formula; symmetry; case; theory; remark; result; experiment
ScO2H; Pmn2_1, #31; -; r²SCAN+rVV10; -; "density 3.45 g/cm³; cohesive energy 5.91 eV/atom"; ScO2H (orthorhombic, Cmcm): density 3020 kg/m³
HgLuRbSe3; Cmcm, #63; -; r²SCAN+rVV10; without LO-TO splitting; top optical phonon 205 cm⁻¹; -
PtPd4MgSe; P4/mmm, #123; -; GGA-PBEsol; -; energy of formation -0.44 eV per atom; -
ScYS3; Pnma, #62; temperature: 300; Boltzmann equation in PET-MAD, on a structure that the potential relaxed and DFT didn't; -; "share of the lattice thermal conductivity that is tunnelling between modes at 300 K by the Boltzmann equation in a learned potential 15 %; share of the heat-carrying phonons' scattering that is by four-phonon collisions at 300 K by the Boltzmann equation in a learned potential 12 %; free path beyond which half of the heat is carried at 300 K by the Boltzmann equation in a learned potential 7.3 nm"; -
LiAsTe2; R-3m, #166; -; r²SCAN+rVV10; without LO-TO splitting; top optical phonon 244 cm⁻¹; -
TaLi2SbO6; P-1, #2; -; DD-r²SCANH with spin-orbit coupling; -; excess of the least direct gap over the band gap by DD-r2SCANH 0.13 eV; -
PtAc2BaO5; C2/m, #12; -; r²SCAN; -; energy of formation -2.64 eV per atom; -
CrScS3; R3c, #161; -; r²SCAN+rVV10; -; volume 18.9 Å³ per atom; -
cubic perovskite MgCsF3; -; -; HSE; -; volume 14.9 Å³ per atom; -
LiHS; Ama2, #40; -; the Bethe-Salpeter equation (on r²SCAN's bands); -; "binding energy of the lowest singlet exciton by the Bethe-Salpeter equation 0.808 eV; height of the first bright exciton above the lowest singlet 0.000 meV; total oscillator strength of the first bright exciton 0.37 per nm³; height of the lowest singlet exciton above the lowest triplet 487.5 meV"; -
Zn2Sr; P6/mmm, #191; -; r²SCAN; -; energy of formation -0.25 eV per atom; -
Hg2BO3; P-1, #2; -; r²SCAN+D4; -; energy of formation -1.25 eV per atom; -